First-principles data

According to GFN1-xTB (tight binding), Co2PtNiSi4 in Pm (+1% biaxial strain in the (010) plane) (remark: doubtful: it relaxed to a cell whose proportions differ from the given one's by over 8%) has a volume per atom of 13.5 A^3/atom.

According to PBE+D4, rock salt rubidium fluoride in #225 (-1% isotropic strain within the (110) plane) has an E<sub>strain</sub> of 0.718 meV atom⁻¹ and an average in-plane stress (tensile positive) of -0.499 GPa.

At the PBEsol level, CoPd<sub>3</sub>Ni<sub>2</sub> in #38 shows a D(E) averaged from about 0.2 eV below to about 0.2 eV above E<sub>F</sub> of 1.482 states/eV per atom, a spin polarisation of the electronic states near the Fermi level of -78.37 % and a largest on-site spin moment of 1.993 μ_B.

At the PET-OMat-S (machine-learned potential) level, LuCuNBr in #156 (remark: without LO-TO splitting) shows a highest Γ-point phonon frequency of 590 cm⁻¹.